Calculated properties

α-Co(0001), 18.1 Å film by SevenNet-0 (machine-learned potential) → surface energy 1.82 J/m² [experimental value: Co (β (HCP), P63/mmc): mean surface energy 2.1 J/m²]
B2 VMn by PET-OMat-S (machine-learned potential) → enthalpy of formation -0.31 eV per atom